First-principles data

formula  symmetry  case  method  remark  result
alpha-cristobalite SiO2 (101) surface carrying 4.9 × 10¹⁴ single silanols/cm²  -  band of the rock of CH2 bonded to two C (mixed with the skeletal bend at Ir bonded to four C and two O; Ir-C stretch of CH bonded to two C and Ir; the 5th highest in wavenumber of 5 such; one mode per cell) at the reacting site after the step O-H* + Ir(EtCp)(cod) → O-Ir(cod)* + EtCpH (cod = 1,5-cyclooctadiene), cell covering 1.6 square nanometres  DFT (PBEsol)  not checked against measurements; another conformer than in r2SCAN+rVV10; the product may have lower forms; less sure, as it couples to atoms that were held; rough, from few k-points  sum of the two in-plane components of the infrared intensity per cell 1.2 km/mol
2H-MoS2 (P63/mmc) with a substitutional F_S density of 7.7×10²⁰ cm⁻³ (2.08% of the S sublattice)  -  bulk layered crystal, periodic neutral dopants, undoped r2SCAN+rVV10 lattice, site symmetry m, no SOC  LAK on r2SCAN+rVV10 geometries  not checked against measurements; another form is close in energy, and other methods may prefer it; other states lie between the host-like edges  calculated energy gap change due to doping, between the band edges of host character 0.017 eV
near-interfacial N_i defect in a SiO2/Si3N4 stack  -  3.1 Å inward from interface 1 in amorphous Si3N4, bonded to 1 N + 2 Si at q = +1 and to 3 Si at q = -3  HSE06 hybrid DFT  one site in one model; this method missed its lab check; includes rebonding  ε_vert(0→-1) − E_VBM(a-Si3N4) 3.72 eV; reorganisation energy released in charge state -1 after vertical charge transition from 0 2.15 eV; ε_vert(-1→0) − E_VBM(a-Si3N4) 0.21 eV; reorganisation energy released in charge state 0 after vertical charge transition from -1 1.36 eV; total mass-weighted displacement, 0/-1 9.9 amu^½ Å
Mo2C (molybdenum hemicarbide)  Pbcn  substitutional Bi impurity at the C site  RPBE on r2SCAN geometries  not checked against measurements  defect formation energy of dissolved Bi, carbon chemical potential from diamond, Bi from its bulk 8.89 eV
amorphous indium gallium oxide with an atomic In:Ga ratio of 2:1  -  O atom (bonded to 3 In and 1 Ga; 2.97 Å from the defect) at an O vacancy (charge +2; the missing O was bonded to 2 In and 1 Ga; nearest metals Ga at 2.0 Å, In at 2.0 Å, In at 2.5 Å, In at 3.4 Å and In at 3.4 Å)  HSE06 on r2SCAN geometries  such values missed their lab check; a learned potential made the glass  ¹⁷O quadrupolar coupling constant C_Q 2.61 MHz
HfZrO4  Pc  Mg on Hf's site next to Ta on Hf's site, polar orthorhombic phase, Hf and Zr in alternate (001) planes, charge -2, spin 1/2, about C1 symmetry, nucleus: Zr with 7 O at 2.04 to 2.27 Å, 3.41 Å from the atom with the most spin  PBEsol on HSE06 geometries  -  N↑ − N↓ in the atom's Voronoi cell 0.030 electrons
Ga at an Ta site in a-Ni50Ta50  -  sample mean, one value per site  RPBE on r2SCAN geometries  not checked against measurements; a learned potential made the glass; only 2 sites gave a value  formation energy of the substitutional atom, bulk Ga and Ta references -0.51 eV
Ru substituting for Cu at the coincidence interface of Al-terminated θ-CuAl2(001) with two sheets of graphene  -  one solute atom per 1.08 nm², matched at 3:20 surface cells, rotated by 15°, graphene strained by 3.5% and -0.4%  rev-vdW-DF2  not checked against measurements; an idealized interface, with no sites tried inside the graphene  solute segregation energy to the energetically preferred site from a substitutional site in bulk CuAl2 (negative if bound) -0.19 eV
amorphous indium gallium zinc oxide with an atomic ratio of In:Ga:Zn = 3:1:1  -  Ga atom (bonded to 4 O; 3.26 Å from the defect) at an O vacancy holding one H (charge -1; as H on metal; the missing O was bonded to 2 In and 2 Zn; nearest metals Zn at 1.7 Å, Zn at 1.9 Å, In at 2.4 Å, Zn at 2.5 Å and Ga at 3.2 Å)  HSE06 on r2SCAN geometries  such values missed their lab check; a learned potential made the glass; it may ionize in a larger cell; metals trap two of the electrons, and in HSE06 such forms are almost never as stable as charge +1; includes a lasting rearrangement of the glass  C_Q(⁷¹Ga) 24.0 MHz
non-crystalline Ga2O3  -  Ga atom (bonded to 4 O; to 5 O without the defect; 3.44 Å from the defect) at interstitial H (charge +1; as a hydroxyl; nearest metals Ga at 2.4 Å, Ga at 2.4 Å, Ga at 2.8 Å, Ga at 3.0 Å and Ga at 3.3 Å)  r2SCAN meta-GGA  such values missed their lab check; a learned potential made the glass; the sign means little, as η is near 1  C_Q(⁷¹Ga) -5.8 MHz; EFG asymmetry parameter η 0.97
regular Ga-O bond near the interface of SiO2 on the polar faces of GaN  -  0.0 Å into the GaN from interface 1, the Ga face, (0001), of GaN against SiO2, total charge 0, reaction: Ga-O + H2O → Ga-OH + H-O  r2SCAN+rVV10  one path at one site in one model; the end is hardly a minimum; not checked against measurements  energy of the transition state relative to the final state 0.00 eV; ΔE_rxn 0.13 eV
amorphous indium gallium zinc oxide with an atomic ratio of In:Ga:Zn = 3:2:1  -  O atom (neighbours Ga at 1.89 Å (which has 4 O), Zn at 2.05 Å (5 O), Ga at 2.08 Å (5 O), In at 2.14 Å (5 O)), quenched sample no. 5, free of defects, convolved with a 1 eV broadening function, energies calibrated on the observed peak of ZnO  r2SCAN with a full core hole  such values missed their lab check; a learned potential made the glass  E_onset (O K-edge, σ = 0.25 Mb) 532.71 eV; centroid energy of the O K-edge absorption spectrum between 528 and 548 eV 538.50 eV; O K-edge XAS peak position (1st of 2 peaks) 534.7 eV; photon energy of O K-edge absorption peak 2 of 2 537.7 eV
AlH(CH3)2 adsorbed on Al-terminated Al3Ta(110) precovered with 5.7 I per nm²  -  1.4 nm² cell  optB88-vdW//rev-vdW-DF2  the same calculation in rev-vdW-DF2 missed its lab check on clean surfaces; an adsorbed state may be short-lived; it binds differently on the clean surface  change in E_ads with respect to the pristine surface (positive = less strongly bound) 0.11 eV
elementary step Ti(CH3)2(ads) + H(ads) → Ti(CH3)(ads) + CH4(ads) on C54-TiSi2(131) (Si/Ti termination, axes a < b < c)  -  -  optB88-vdW//rev-vdW-DF2  this method puts whole depositions too far uphill  reaction energy relative to isolated adsorbed species, without coadsorbate interactions 0.55 eV
zircon-type ZrSiO4  -  La–La complex (La_Zr–La_Zr), charge -1, spin 1/2, about Cs symmetry, nucleus: O with 1 Si at 1.61 Å, 1 Zr at 2.09 Å and 1 La at 2.49 Å, 4.53 Å from the atom with the most spin  r2SCAN on HSE06 geometries  in a test radical the isotropic part was over 25% off the all-electron value  isotropic ¹⁷O hyperfine constant A_iso -7.88 MHz; axial component of the ¹⁷O hyperfine tensor, (A∥ − A_iso)/2 -11.7 MHz
H2O* decomposition to OH* and H* on the (110) face of molybdenum carrying 2.3 acetylacetonate groups per square nanometer  -  1.75 nm² cell, acac: acetylacetonate  harmonic transition-state theory on optB88-vdW//rev-vdW-DF2  the same calculation in rev-vdW-DF2 missed its lab check on clean surfaces' barriers; the layer has a lower arrangement that the search missed; the barrier may be too high, as the path starts above the reactants' lowest state  lg(k_fwd/s⁻¹) at 200 °C 5.9; lg(k_fwd/s⁻¹) at 300 °C 7.2; lg(k_fwd/s⁻¹) at 400 °C 8.1
Co(CO)3(NO)(ads) → Co(CO)2(NO)(ads) + CO(ads) on CoSi2(111) (Si termination, H precoverage 8.1 nm⁻²)  -  1.12 nm² of surface per periodic cell  r2SCAN+rVV10//rev-vdW-DF2  the same calculation in rev-vdW-DF2 missed its lab check on clean surfaces' barriers; counts from the reactant's rearranged layer; the top may be too high, as its layer is in a higher form than the reactant's; the clean surface's value is doubtful  transition-state destabilisation relative to the clean surface, both energies referenced to the gas (positive = less stable) -0.05 eV
amorphous indium zinc oxide with an atomic In:Zn ratio of 1:2  -  O atom (bonded to 1 In and 3 Zn; 3.40 Å from the defect) at an O vacancy holding two H (charge 0; as two H on metals; the missing O was bonded to 2 In and 1 Zn; nearest metals Zn at 1.8 Å, In at 1.9 Å, In at 2.4 Å, In at 3.1 Å and Zn at 3.6 Å)  r2SCAN meta-GGA  such values missed their lab check; a learned potential made the glass  ¹⁷O quadrupolar coupling constant C_Q -3.59 MHz; EFG asymmetry parameter η 0.60
hydroxylated hexagonal La2O3(0001), with 10.0 OH per nm²  -  band of the O-H stretch of weakly hydrogen-bonded OH bonded to three La (the higher in wavenumber of 2 such; one mode per cell) at the reacting site after the step O-HfCl3* + H2O → O-HfCl2(OH)* + HCl (earlier: HfCl4 binds at O-H and loses Cl as HCl), 1.2 nm² cell  rev-vdW-DF2  not checked against measurements; one of several forms of this termination; the product may have lower forms  IR intensity per cell from the dynamic dipole normal to the surface 13 km/mol
hydrogen-terminated silicon (100)-(2×1) with one hydrogen atom at each end of every dimer  -  band of the Si-H stretch of SiH bonded to three Si (4 modes per cell) at the reacting site before the step Si-H* + Mo(NtBu)2(NMe2)2 → Si-Mo(NtBu)2(NMe2)* + HNMe2, cell covering 1.2 square nanometres  DFT (PBEsol)  not checked against measurements; rough, from few k-points  sum of the two in-plane components of the infrared intensity per cell 75 km/mol
ferroelectric orthorhombic hafnium(IV) oxide  -  C–Ti complex (C_O–Ti_Hf), charge -1, spin 1/2, on the O site with 3 Hf at a mean 2.10 Å, about C1 symmetry, nucleus: Hf with 6 O at 2.03 to 2.29 Å and 1 C at 2.25 Å, 2.25 Å from the atom with the most spin  PBEsol on HSE06 geometries  hardly checked against measurements for such a metal; this charge is never the stable one; the electron may be partly the host's own; the isotropic part lacks core polarization  ¹⁷⁷Hf isotropic hyperfine parameter a_iso -3.39 MHz; ¹⁷⁷Hf anisotropic hyperfine parameter b (A∥ = a + 2b) 1.19 MHz
clean (010) face of orthorhombic NiSi (Pnma, shortest axis b)  -  F atom (in F2S; bonded to S; F-S 1.62 Å) of reacted SF4 (split into F2S (on Ni) and 2 × F (on Si)), at a coverage of 0.89/nm²  PBEsol ΔSCF on r2SCAN+rVV10 geometries  its lab check passed, but had no case like this; the thin slab distorts; the surface is metastable, as it has a lower form; other products may be lower  F 1s binding energy (referenced to the Fermi level, calibrated to one measured line) 685.23 eV
Si-O bond breaking by acid hydrolysis (H3O⁺, aqueous) in the Si(OH)F2-OSiH3 cluster model of SiO2  -  explicit solvation +1 H₂O, etchant 1 mol·L⁻¹, associative alternative to the lowest path located  PBE0-D3(BJ)/SMD//B3LYP-D4  this method missed its lab check; with so few waters the barrier may be far off  Δ‡G at 25 °C (greatest increase from the reactants or any preceding local minimum) 107.8 kJ/mol
amorphous indium gallium zinc oxide with an atomic ratio of In:Ga:Zn = 2:1:3  -  O atom (neighbours Ga at 1.82 Å (which has 4 O), Zn at 1.97 Å (4 O), In at 2.19 Å (5 O)), quenched sample no. 4, free of defects, convolved with a 1 eV broadening function, energies calibrated on the observed peak of ZnO  r2SCAN with half a core hole  not checked against measurements; a learned potential made the glass  O K-edge absorption intensity at the top of peak 1 of 4 (as a cross section) 0.92 Mb; cross section at the 2nd of 4 maxima in the O K-edge NEXAFS 0.90 Mb; peak absorption cross section σ_peak at the oxygen K edge (3rd peak out of 4) 0.85 Mb; O K-edge XAS intensity at the top of peak 4 of 4 (as a cross section) 0.82 Mb
β-Si3N4(0001) surface terminated with 6.0 NH2 and 6.0 NH per nm²  -  band of the rock of NH2 bonded to Si (2 modes per cell) at the reacting site after the step N-H* + SiPh(OMe)3 → N-SiPh(OMe)2* + MeOH, cell covering 1.5 square nanometres  r2SCAN+rVV10  such values missed their lab check in r2SCAN+rVV10; the product may have lower forms  position of the band's lowest-lying mode in the harmonic approximation 912 cm^-1; position of the band's highest-lying mode in the harmonic approximation 930 cm^-1; ω_harm for an E-field along the surface normal 930 cm^-1; harmonic vibrational frequency (E ∥ surface) 916 cm^-1
reaction Ru(chd)(CO)3* → Ru(chd)(CO)2* + CO* on Ru(10-15)  -  chd: 1,3-cyclohexadiene  RPBE//rev-vdW-DF2  this method puts whole depositions too far uphill  reaction energy relative to isolated adsorbed species, without coadsorbate interactions -0.93 eV
the gas-phase oxidative addition Rh(EtCp) + H2S → RhH(EtCp)(SH)  -  -  PW6B95-D3(BJ)//ωB97X-D3(BJ)  the same calculation in ωB97M-V missed its lab check on activation energies  enthalpy of the transition state at 298 K relative to the separated reactants for step 2 of 2 on the triplet pathway -90.0 kJ/mol
c-diindium trioxide  -  interstitial F, μ_tot(q = 0) = 1 μB, μ_tot(q = -1) = 0 μB  HISS  one vibration describes it poorly; from an extrapolated curve; such barriers missed their lab check, and real ones can be far lower  electron capture barrier from Marcus theory (initial charge state 0) 0.02 eV
hydroxylated α-Al2O3(0001) (15.3 bridging OH/nm²)  -  N atom (in a molecule with no bond to the surface; bonded to H and 2 Si; donating an H bond to O) of intact adsorbed SiMe3(NHSiMe3), at a coverage of 0.73/nm²  PBEsol ΔSCF on r2SCAN+rVV10 geometries  its lab check passed, but had no case like this  EB(N 1s) (adsorbate-free surface E_vac = 0, calibrated to one experimental line) 402.03 eV
3C-SiC  F-43m  interstitial N, 3C polytype, charge 0, C2v symmetry, atom: the defect's N, with 1 C and 2 Si as neighbours  r2SCAN meta-GGA  -  on-site force constant along the stiffest axis (all other atoms fixed) 48.3 eV/Å²; on-site force constant along the intermediate principal axis (all other atoms fixed) 43.2 eV/Å²; smallest eigenvalue of the on-site force-constant matrix with all other atoms held fixed 4.28 eV/Å²
gas-phase dissociative ionization e⁻ + Si(NH2)(OMe)3 → Si(OMe)3⁺ + NH2 + 2 e⁻  -  -  CCSD(T)//ωB97X-D3(BJ)  not checked against measurements  thermodynamic threshold (T = 0 K) 10.99 eV
HfO2:N,F in the polar Pca21 orthorhombic phase, 1.56% N and 1.56% F anion-site substitution  -  unclamped Hf32O62NF supercell, homogeneous polarization inversion that interconverts the polar and nonpolar layers  r2SCAN meta-GGA  the same calculation in r2SCAN+rVV10 missed its lab check; another path to the same state is lower; real films switch at far lower fields  homogeneous-switching coercive field from the path's steepest slope, forward 21.6 MV/cm; ideal coercive field from the steepest point of the switching energy profile, backward 15.6 MV/cm